{"formula": "amorphous In-Ga-Zn oxide (In:Ga:Zn = 1:1:4)", "case": "O atom (bonded to 4 Zn at 1.97 to 2.03 Å), defect-free, quenched sample 3", "xc": "HSE06 on r2SCAN geometries", "remark": "such values missed their lab check; a learned potential made the glass", "C_Q (e²qQ/h) of ¹⁷O [MHz]": -2.91}
{"formula": "Ga2O3 (amorphous)", "case": "O atom (bonded to 3 Ga; 2.30 Å from the defect) at an O vacancy (charge 0; the missing O was bonded to 4 Ga; nearest metals Ga at 1.5 Å, Ga at 1.8 Å, Ga at 2.3 Å, Ga at 2.3 Å and Ga at 3.4 Å)", "xc": "DFT-r2SCAN", "remark": "such values missed their lab check; a learned potential made the glass; the sign means little, as η is near 1", "C_Q (e²qQ/h) of ¹⁷O [MHz]": -5.31, "EFG asymmetry parameter η": 1}
{"formula": "amorphous In-Ga-Zn-O (In:Ga:Zn = 10:1:1)", "case": "O atom (neighbours In at 2.17 Å (which has 5 O), In at 2.18 Å (7 O), In at 2.23 Å (5 O), In at 2.32 Å (6 O); 2.79 Å from the defect) at an O vacancy holding one H (charge +1; as H on metal; the missing O was bonded to 3 In; nearest metals In at 2.1 Å, In at 2.2 Å, In at 2.3 Å, In at 3.5 Å and In at 3.8 Å)", "xc": "LAK on r2SCAN geometries", "remark": "such values missed their lab check; a learned potential made the glass", "C_Q (e²qQ/h) of ¹⁷O [MHz]": -1.96, "EFG asymmetry parameter η": 0.64}
{"formula": "amorphous InGaZnO4 of low density (5.24 g/cm³)", "case": "O atom (bonded to 2 Ga and 1 Zn at 1.83 to 1.95 Å), defect-free, quenched sample 3", "xc": "DFT-r2SCAN", "remark": "such values missed their lab check; a learned potential made the glass", "C_Q (e²qQ/h) of ¹⁷O [MHz]": 3.85, "EFG asymmetry parameter η": 0.65}